{"compound": "gaseous SnCl2(PMe3)⁺", "system": "doublet, cation of: dichloro(trimethylphosphine)tin", "method": "ωB97X-D3(BJ)", "Sn-Cl distance (center to ligand) [Å]": 2.301, "Sn-P distance [Å]": 2.542, "Cl-Sn-Cl angle [degrees]": 110, "smallest Cl-Sn-P angle [degrees]": 98, "largest Cl-Sn-P angle [degrees]": 99}